B3LYP-D4/C-PCM predicts that the transition state in the aqueous oxidation of the Si-Si bond of Si(SiH3)(SnH3)(OH)-SiH3 (a cluster model of SiGeSn) by H2O2 (3 further explicit waters, etchant at 1 mol/L, one-step oxidation; at this point: 2 Si-O bonds form, Si-Si breaks, O-O breaks and 4 H transfers) has a Si–Si distance to the leaving group of 2.472 Å, an absolute value of the imaginary frequency of 577 1/cm, a r(Si–O, forming) of 2.532 Å and a bond angle between the attacking and departing groups of 48 °. B3LYP-D4/C-PCM gives the first transition state in the aqueous oxidation of the Si-Si bond of SiH2(OH)-SiH2SiH3 (a cluster model of silicon) by peracetic acid (3 further explicit waters, etchant at 1 mol/L, multistep oxidation; at this point: Si-O forms and 3 H transfers) a Si–Si distance to the leaving group of 2.349 Å, an absolute value of the imaginary frequency of 568 1/cm, a r(Si–O, forming) of 2.049 Å and a bond angle between the attacking and departing groups of 86 °. B3LYP-D4/C-PCM gives the first transition state in the aqueous cleavage of the Si-Si bond of SiF-Si under the dimer of a nine-atom cage cut from Si(100) and capped with H (a cluster model of silicon) by OH⁻ (3 further explicit waters, etchant at 1 mol/L, associative path; at this point: Si-O forms and H transfer) a Si–Si distance to the leaving group of 2.350 Å, an absolute value of the imaginary frequency of 810 1/cm, a r(Si–O, forming) of 2.886 Å and a bond angle between the attacking and departing groups of 77 °. B3LYP-D4/C-PCM gives the transition state in the aqueous cleavage of the Si-Si bond of SiH(SiH3)2-SiH3 (a cluster model of silicon) by HCl (3 further explicit waters, etchant at 1 mol/L, its parts already together, direct path with no adduct; at this point: Si-Cl forms, Si-Si breaks and H transfer) a Si–Si distance to the leaving group of 3.167 Å, an absolute value of the imaginary frequency of 266 1/cm, a r(Si–Cl, forming) of 2.202 Å and a bond angle between the attacking and departing groups of 163 °. B3LYP-D4/C-PCM predicts that the first intermediate in the aqueous cleavage of the Si-Si bond of SiH2(SiH3)-SiH3 (a cluster model of silicon) by water (helped by ethylenediamine) (3 further explicit waters, etchant at 1 mol/L, associative path; at this point: adduct) has a Si–Si distance to the leaving group of 2.350 Å, a Si–O distance to the incoming group of 1.890 Å and a new bond–leaving group bond angle of 96 °. B3LYP-D4/C-PCM predicts that the first intermediate in the aqueous cleavage of the Si-Si bond of SiH(GeH3)2-SiH3 (a cluster model of SiGe) by F⁻ (3 further explicit waters, etchant at 1 mol/L, associative path; at this point: adduct) has a Si–Si distance to the leaving group of 2.340 Å, a Si–F distance to the incoming group of 1.920 Å and a new bond–leaving group bond angle of 92 °. B3LYP-D4/C-PCM gives the intermediate in the aqueous cleavage of the Si-Si bond of SiH2(OH)-Si(SiH3)3 (a cluster model of silicon) by water (3 further explicit waters, in pure water, direct path with no adduct; at this point: with the bond broken and a new group on the center) a Si–Si distance to the leaving group of 4.202 Å. B3LYP-D4/C-PCM gives the first transition state in the aqueous cleavage of the Si-Si bond of SiH3-SiH3 (a cluster model of silicon) by water (helped by H3PO4) (3 further explicit waters, etchant at 1 mol/L, direct path with no adduct; at this point: Si-O forms, Si-Si breaks and H transfer) a Si–Si distance to the leaving group of 2.943 Å, an absolute value of the imaginary frequency of 79 1/cm, a r(Si–O, forming) of 1.747 Å and a bond angle between the attacking and departing groups of 170 °.